First-principles data

| Formula | Symmetry | Theory | Remark | Result |
|---|---|---|---|---|
| Zr2FeOs3 | #194 | r2SCAN meta-GGA | - | highest magnetic moment on any atom 2.70 μ_B; J_s 0.00 T; modulus of the electron spin polarization P(E_F) 0.0 %; magnetic energy difference ΔE = E_other − E_FM (lowest-energy other order) -17.7 meV per magnetic atom |
| RbVO2 | I-42d | r²SCAN+U | - | highest magnetic moment on any atom 1.48 μ_B; J_s 0.34 T; magnetic energy difference ΔE = E_other − E_FM (lowest-energy other order) 8 meV per magnetic atom |
| NaV2O5 | #12 | r2SCAN meta-GGA | - | highest magnetic moment on any atom 0.36 μ_B; J_s 0.00 T; magnetic energy difference ΔE = E_other − E_FM (lowest-energy other order) -9 meV per magnetic atom |
| FeCoPt2 | Imm2 | r²SCAN+rVV10 | - | highest magnetic moment on any atom 3.33 μ_B; J_s 1.26 T; modulus of the electron spin polarization P(E_F) 49 %; magnetic energy difference ΔE = E_other − E_FM (lowest-energy other order) 83 meV per magnetic atom |
| ZrMn5Zn3Sn | Cm | r²SCAN+rVV10 | - | highest magnetic moment on any atom 3.77 μ_B; J_s 0.00 T; modulus of the electron spin polarization P(E_F) 0.0 %; magnetic energy difference ΔE = E_other − E_FM (lowest-energy other order) -10 meV per magnetic atom |
| Rb2FeCl6 | #139 | DFT (PBE) | - | highest magnetic moment on any atom 3.22 μ_B; J_s 0.18 T; modulus of the electron spin polarization P(E_F) 81 %; magnetic energy difference ΔE = E_other − E_FM (lowest-energy other order) 10 meV per magnetic atom |
| Li3CrH2O2 | #65 | r2SCAN meta-GGA | - | highest magnetic moment on any atom 2.15 μ_B; J_s 0.00 T; magnetic energy difference ΔE = E_other − E_FM (lowest-energy other order) -52 meV per magnetic atom |
| CuMnF4 | P-1 | r2SCAN meta-GGA | - | highest magnetic moment on any atom 4.03 μ_B; J_s 0.64 T; magnetic energy difference ΔE = E_other − E_FM (lowest-energy other order) -94 meV per magnetic atom |
| NaEuO(SO4) | #67 | r2SCAN meta-GGA | the magnetic order is undecided | highest magnetic moment on any atom 6.03 μ_B; J_s 0.65 T; modulus of the electron spin polarization P(E_F) 100 %; magnetic energy difference ΔE = E_other − E_FM (lowest-energy other order) 0.0 meV per magnetic atom |
| Fe3Co5C | R3m | r2SCAN meta-GGA | - | highest magnetic moment on any atom 2.59 μ_B; J_s 1.95 T; modulus of the electron spin polarization P(E_F) 43 %; magnetic energy difference ΔE = E_other − E_FM (lowest-energy other order) 101.9 meV per magnetic atom |
| K2NiF5 | #123 | r²SCAN+U | - | highest magnetic moment on any atom 0.91 μ_B; J_s 0.00 T; magnetic energy difference ΔE = E_other − E_FM (lowest-energy other order) -81 meV per magnetic atom |
| CsNiCrCl6 | #36 | r²SCAN+rVV10 | - | highest magnetic moment on any atom 2.60 μ_B; J_s 0.00 T; magnetic energy difference ΔE = E_other − E_FM (lowest-energy other order) -1 meV per magnetic atom |